crystal  symmetry  case  functional  remark  result  expt.
Ir2Si  Fm-3m  -  vdW-DF-cx  -  bulk elastic modulus 279 GPa  -
AmOCl  -  free-standing 2D crystal  hybrid DFT (HSE06)  -  largest local spin magnetic moment μ_spin 5.397 μ_B  -
ordered Zr0.5Ti0.5TaV2Ge2  Pmm2  -  vdW-DF  -  theoretical energy band gap 0.00 eV  -
C18H8B2N4O4  P-1  P = 1 GPa  CHGNet 0.3.0+D3(BJ) (machine-learned potential)  without LO-TO splitting  highest-frequency Γ mode without LO–TO splitting 3271 cm^-1  -
ordered Ta0.3Nb0.7  C2/m  -  HISS  -  DOS within ~0.2 eV of E_F 1.181 states/eV per atom  -
La2NiP  Pnma  -  hybrid DFT (HSE06)  -  DOS within ~0.4 eV of E_F 0.544 states/eV per atom  -
SrTaBiO6  P312  -  HSE06+BSE  -  E_b (lowest direct exciton) 0.635 eV; spectral position of the lowest-energy bright exciton 2.755 eV; refractive index at 589 nm including excitonic effects 2.323  -
MgAl2O4 spinel  Fd-3m  [111] axis strained uniaxially by -0.75%  hybrid DFT (HSE06)  -  theoretical lowest direct bandgap 7.215 eV; median photon energy hν for optical transitions 15.14 eV; E_strained − E_unstrained 0.669 meV atom⁻¹; uniaxial stress (+ tensile, − compressive) -2.785 GPa  -
TlSe-type InGaSe2  I4/mcm  at 0.5 GPa  HISS+SOC  -  mean atomic volume 25.5 Å^3/atom  -
Cr3Ru5B2  P4/mbm  -  DFT (PBE)  -  theoretical lowest unoccupied minus highest occupied band energy on the Brillouin-zone sampling grid (can exceed the band gap, 0 if smaller than 0.1 eV) 0.00 eV  -
Cd5Zn2S6Se  R3m  -  PET-OMat-S+D3(BJ) (machine-learned potential)  -  mean atomic volume 24.0 Å^3/atom  -
Cd7ZnS6Se2  P3m1  -  hybrid DFT (HSE06)  -  theoretical lowest direct bandgap 1.775 eV  -
Ni6PtGe4  P3m1  +4.5% shear strain between [11-20] and [0001]  DFT (r2SCAN)  -  DOS within ~0.4 eV of E_F 0.557 states/eV per atom; E_strained − E_unstrained 2.707 meV atom⁻¹; shear stress σ_s 1.532 GPa  -
C12H14Cl2N2O8  P-1  P = 4.5 GPa  HISS  -  theoretical lowest direct bandgap 5.119 eV  -
In4BSb5  R-3m  -  DFT (PBEsol)  -  enthalpy of formation 0.26 eV per atom  -
HgTiPt6  P4/mmm  -  PET-OMat-S (machine-learned potential)  -  bulk elastic modulus 198 GPa  -
Pd5Co2SiGe3  P3m1  -  DFT (r2SCAN)  -  theoretical energy band gap 0.00 eV  -
In2Te  Cmcm  at 1 GPa  DFT (r2SCAN)  -  mean atomic volume 29.8 Å^3/atom  -
tetragonal AgInS2  -  [110] axis strained uniaxially by -1.5%  DFT (r2SCAN)  -  theoretical energy band gap 0.82 eV  unstrained AgInS2 (chalcopyrite, I-42d): band gap = 1.9 eV
hexagonal La2O3  -  -  BLYP  doubtful  electron band mass 1.47 mₑ  -
Np  P4/nmm  +2% biaxial strain in the (001) plane  DFT (r2SCAN)  -  DOS within ~0.2 eV of E_F 2.175 states/eV per atom; Fermi velocity averaged over the Fermi surface 2.054 10⁵ m/s; E_strained − E_unstrained 24.07 meV atom⁻¹; mean biaxial stress (tension positive) 9.632 GPa  -
KBrF6  R-3m  -  PET-MAD-S 1.6 (machine-learned potential)  -  Voigt–Reuss–Hill shear modulus 10.46 GPa; Hill Young's modulus E_H 26.93 GPa; stiffness matrix element C11 39.01 GPa; stiffness matrix element C12 17.36 GPa; stiffness matrix element C13 7.77 GPa; stiffness matrix element C33 46.26 GPa  -
Mn2Li5Ga  Pbam  -  PET-OMat-S (machine-learned potential)  -  bulk elastic modulus 27 GPa  -
ScGaAl2N4  C2/m  -  DFT (PBEsol)  -  electron band mass 0.48 mₑ  -